ωB97M-V//r²SCAN+rVV10 gives the reaction O-H* + HfI4 → O-HfI3* + HI on amorphous SiO2 with 4.1 OH per nm² (1.45 nm² cell) (remark: r2SCAN+rVV10 missed its lab check on barriers; one patch of a glass that a learned potential made; the slab has a lower form) an apparent barrier (transition state vs. separated reactants) of -0.83 eV.

rev-vdW-DF2//r²SCAN+rVV10 gives the reaction HfCl4 → HfCl3* + Cl* at a full inhibitor layer of benzotriazole (bound by benzotriazole → C6H5N3*; 1.9 per nm²), less one molecule per cell, on clean Ru(0001) surface (surface cell area 1.57 nm²) (remark: not checked against measurements) an apparent barrier (transition state vs. separated reactants) of -2.57 eV, an Ea from the adsorbed state of 0.06 eV, a shift of the transition-state energy by the inhibitor, inhibited less uninhibited surface, each at its best site of -0.25 eV and a reaction energy from the separated reactants to the adsorbed products of -2.61 eV.

r²SCAN+rVV10 gives the reaction N-H* + Hf(OtBu)4 → N-Hf(OtBu)3* + tBuOH (Hf(OtBu)4 = tetrakis(tert-butoxo)hafnium) at a full inhibitor layer of acetylacetone (enol) (bound by Hacac + NH2* → C5H7O2* + NH3; 3.4 per nm²), less one molecule per cell, on amorphous Si3N4 with 4.3 NH2 and 4.3 NH per nm² (1.16 nm² cell) (remark: not checked against measurements; a higher saddle may lie on the way; its edge-sharing tetrahedra may be unusually reactive; one patch of a glass that a learned potential made; the slab has a lower form) an apparent barrier (transition state vs. separated reactants) of 2.59 eV and a shift of the transition-state energy by the inhibitor, inhibited less uninhibited surface, each at its best site of 3.57 eV.

HSE06-D3(BJ)//r²SCAN+rVV10 gives the reaction O-AlMe2* + O3 → O-AlMe(CH2-OOOH)* (oxidant's insertion; following O-H* + AlMe3 → O-AlMe2* + CH4; the grafted Al is bonded to one O and one OH of the surface) on hydroxylated α-Al₂O₃(0001) surface (15.3 bridging OH nm⁻²) (1.37 nm² supercell) (remark: not checked against measurements; a higher saddle may lie on the way; one determinant describes ozone poorly) an apparent activation energy (TS relative to the separated reactants) of 0.19 eV.